Compound	Symmetry	Theory	Atomic volume [Å³/atom]
Co$_{2}$AlSn$_{2}$	P$\bar{3}$m1, #164	hybrid DFT (HSE06)	15.5